Task: estimate the DFT (PBEsol) result for the As1 Au1 Te1 (010) surface [Pnma, #62] (thickness t = 9.0 Å).
Answer: valence band maximum below the vacuum level 4.77 eV

Task: estimate the hybrid DFT (HSE06) result for the (11-20) surface of Ti2RhNiSb2 [R3m] (8.4 Å film).
Answer: valence band maximum below the vacuum level 4.40 eV

Q: What does DFT (PBEsol) give for the As1 In2 P1 (010) surface [Cm, #8] (thickness t = 8.5 Å)?
A: The valence band maximum below the vacuum level is 5.08 eV.

Task: estimate the hybrid DFT (HSE06) result for the Al2 As5 Ga1 In2 (010) surface [Imm2, #44] (thickness t = 4.1 Å).
Answer: valence band maximum below the vacuum level 5.67 eV

Q: What does MS1 give for the Ge1 N2 O1 Si1 (010) surface [Cc, #9] (thickness t = 5.6 Å)?
A: The valence band maximum below the vacuum level is 6.45 eV.

Task: estimate the HSE12 result for a freestanding sheet of Cl1 I1 Pb1 [P3m1, #156] (1L) (remark: doubtful).
Answer: valence band maximum below the vacuum level 7.51 eV

Q: What does HISS give for the Cd2 Se3 Zn1 (11-20) surface [P3m1, #156] (thickness t = 8.4 Å)?
A: The valence band maximum below the vacuum level is 6.61 eV.

Q: What does r2SCAN+rVV10+SOC give for a (001) slab of thallium astatide (TlAt) [Fm-3m, #225] (thickness t = 3.5 Å)?
A: The valence band maximum below the vacuum level is 4.66 eV.

Task: estimate the vdW-DF2 result for the As1 In4 P2 Sb1 (11-20) surface [P3m1, #156] (thickness t = 6.4 Å).
Answer: valence band maximum below the vacuum level 5.39 eV

Task: estimate the hybrid DFT (HSE06) result for the (100) surface of Sn2GeSi2 [C2/m] (10.4 Å film, hydrogen-capped).
Answer: valence band maximum below the vacuum level 4.35 eV

Task: estimate the r2SCAN+rVV10 result for the (001) surface of MgPb2S3 [Immm] (12.2 Å film).
Answer: valence band maximum below the vacuum level 4.77 eV

Q: What does vdW-DF3-opt1 give for the Cd2 Mg1 Se4 Zn1 (11-20) surface [P3m1, #156] (thickness t = 10.5 Å)?
A: The valence band maximum below the vacuum level is 5.96 eV.